First-principles data

[MACE-MPA-0 (machine-learned potential)] AuBiAsCl (R3m) (remark: doubtful: it relaxed to a cell whose proportions differ from the given one's by over 8%): volume = 31 Å³ per atom
[Stillinger-Weber (force field)] Cd2ZnSe3 (P3m1): shear modulus (Hill average) = 30.12 GPa, Young's modulus (Hill average) = 77.00 GPa, elastic constant C11 = 107.9 GPa, elastic constant C12 = 39.78 GPa, elastic constant C13 = 32.84 GPa, elastic constant C33 = 96.38 GPa
[GGA-PBE] ZrGe2O6 (C222): calculated band gap = 4.3 eV
[r²SCAN] Si4C3Ge (Amm2): longest distance from Ge to its first shell of neighbours = 2.221 Å
[HSE06@PBE] RbSbO2 (C2/c): calculated band gap = 3.2 eV
[PBE+D3(BJ)] SnOS (P4/nmm): density = 5.890 g/cm³, mean distance to the nearest neighbour = 2.395 Å, lattice constant a = 3.551 Å, lattice constant c = 7.459 Å, mean distance from the Sn site to its 4 nearest neighbours = 2.180 Å [measured: SnOS (phase not stated): density 5.31 g/cm³ (experimental, not X-ray)]
[GGA-PBE] W4Ag (Fmmm), (001) in-plane biaxial strain of +1.2%: longest distance from Ag to its first shell of neighbours = 3.300 Å, strain normal to the (001) plane = -0.963 %
[EAM (force field)] dhcp Al (P63/mmc): elastic constant C44 = 16.72 GPa, Poisson's ratio (Hill average) = 0.361, longitudinal speed of sound in a polycrystal = 6.280 km/s, transverse speed of sound in a polycrystal = 2.931 km/s, elastic Debye temperature = 383.2 K [measured: Al (Fm-3m): Poisson's ratio 0.34 (bulk), longitudinal speed of sound 6.38 km/s, transverse speed of sound 3.04 km/s (298 K, rolled); Al (phase not stated): Debye temperature 428 K (low temperature limit)]
[r²SCAN] AgTiAl2 (P-6m2): volume = 16 Å³ per atom
[rigid-ion Morse (force field)] MgZnO2 (P3m1), +2% biaxial strain in the (0001) plane: volume = 12 Å³ per atom
[revPBE] InGaSbAs (R3m) (remark: doubtful: it includes the strain energy of another functional's geometry): formation energy = -0.2 eV per atom
[PET-OMat-S (machine-learned potential)] MoNi2Cu (Fm-3m): elastic constant C11 = 202.8 GPa, elastic constant C12 = 216.2 GPa, elastic constant C44 = 113.7 GPa